Simulation summary

## AlN (aluminium nitride), (001)-cut slab, about 10 Å thick
DFT (PBEsol) results
electron affinity: 1.46 eV

## orthorhombic cadmium orthostannate, (010) surface, 15.2 Å film
HSE06@PBE results
electron affinity: 5.38 eV